Q: What does PBEsol on r2SCAN+rVV10 geometries give for CaTiO3 in the perovskite structure with 1 Na and 1 F substituting for Ca and O, respectively, per 8 f.u. (configuration: lowest-energy found, stress: none, space group: Pm, axes: pseudocubic (a ≤ b ≤ c)) (remark: not checked against measurements)?
A: The mean Ca Born charge Z* parallel to a is 2.41 e, the mean calcium dynamical effective charge along the b axis is 2.43 e, the mean calcium Born dynamical charge along c is 2.47 e, the mean Na Born charge Z* parallel to a is 1.14 e, the mean sodium dynamical effective charge along the b axis is 1.16 e and the mean sodium Born dynamical charge along c is 1.02 e.